ordered W0.25Mo0.75 (P4/mmm, #123), (110) surface plane, film thickness 8.9 Å by PBEsol -> surface formation energy 3.21 J/m^2
tungsten disulfide (WS2), neutral S antisite on the W site (S_W) in a sheet, 36-atom supercell by PBEsol -> ionization potential (IP) 5.30 eV
Zr3C2N (P-31m, #162) by r²SCAN -> calculated band gap Eg 0.00 eV
AuSbTe2 (R3m, #160) by PBE -> a-axis length 4.232 Å, unit-cell edge length c 21.50 Å, calculated density 8.572 g/cm^3, ⟨dNN⟩ 2.910 Å, shortest interatomic contact 2.818 Å
theta-alumina, (100) surface plane, film thickness 17.4 Å by PBE+D3(BJ) -> EA 2.55 eV [expt.: Al2O3 (phase not stated): electron affinity 1.92 eV]
Ti2CoAl3 (Pmm2), Ga substituting for Al (site 5 of 6), 8.33% Ga by PBEsol -> electronic density of states near the Fermi level (within about 0.4 eV) 0.797 states/eV per atom, degree of spin polarisation around EF -0.08 %
In2Te3 (R-3m), sheet, 2 layers by PBE+D3(BJ) -> WF 5.18 eV
SnSi3C2Ge2 (Pm) by PBE -> volume 16.8 Å3/atom
Co-Cu compound Co4Cu3 (P3m1, #156) by EAM (force field) -> arithmetic mean of the Voigt and Reuss shear moduli 59.94 GPa, Hill-averaged Young's modulus 158.5 GPa, C11 238.6 GPa, C12 127.6 GPa, C13 81.50 GPa, C33 279.6 GPa
Zr-Ir compound Zr2Ir (I4/mcm, #140), Zr-site Nb (Nb_Zr), 1/16 substitution by PBEsol -> a-axis length 6.450 Å, unit-cell edge length c 5.604 Å, average distance from the impurity site to the 15 nearest atoms 3.191 Å, per-atom volume change ΔV/V0 -1.068 %
iron nickel silicide (FeNiSi2) (Pmn2_1, #31) by MACE-MPA-0 (machine-learned potential) -> softest optical mode frequency at q = 0 (negative if unstable) 142.6 cm⁻¹
WGeSi (Cmcm, #63), (001) surface plane, film thickness 11.5 Å by PBEsol+SOC -> electronic density of states near the Fermi level (within about 0.2 eV) 0.596 states/eV per atom